{"compound": "TiTa2", "space_group": "#139", "system": "Sn substituting for Ta, 1 in 18", "method": "r2SCAN+SOC", "remark": "doubtful: it includes the strain energy of another functional's geometry", "substitution energy [eV]": -1.13}
{"compound": "HfW2TiO8", "space_group": "Imm2", "system": "neutral Hf-on-W antisite (site 1 of 2), 36-atom cell", "method": "r²SCAN", "average displacement of first-nearest-neighbor atoms away from the defect site [angstrom]": 0.095, "maximum host-atom displacement [angstrom]": 0.212}
{"compound": "(11-20)-oriented CsCdBiBr6 surface", "space_group": "#149", "system": "14.5 Å film", "method": "r²SCAN", "electron affinity [eV]": 3.64}
{"compound": "GdCo2B2", "system": "film with its surfaces parallel to the (101) planes, about 10 Å thick", "method": "BEEF-vdW", "average DOS within approximately ±0.2 eV of the Fermi level [states/eV per atom]": 0.511, "spin polarization near the Fermi level [%]": 4.71, "largest local magnetic moment (spin contribution) [μ_B]": 6.790}
{"compound": "AgInSn3", "space_group": "#12", "method": "GGA-PBEsol", "mean atomic volume [Å3/atom]": 25.5}
{"compound": "VPd11", "space_group": "#65", "method": "MACE-MPA-0 (machine-learned potential)", "mean atomic volume [Å3/atom]": 15.2}
{"compound": "Ti6CuZn", "space_group": "#123", "method": "MS0", "average DOS within approximately ±0.4 eV of the Fermi level [states/eV per atom]": 1.247}
{"compound": "(010)-oriented Cd2ZnSe3 surface", "space_group": "#44", "system": "18.9 Å film", "method": "TASK", "electron affinity [eV]": 3.54}